Calculated properties

| Crystal | Case | Theory | Remark | Transition-state energy, ETS, with the bare neutral dangling bond and H2O in the gas phase as the energy zero [eV] |
|---|---|---|---|---|
| Ge dangling bond back-bonded to three Ge atoms near the GeO2/Ge(001) interface | 1.5 Å into the Ge from interface 2, total charge 0, reaction: Ge• + H2O → Ge-OH + H | LC-ωPBE | one path at one site in one model; more than one step, with one saddle converged; not checked against measurements | 1.53 |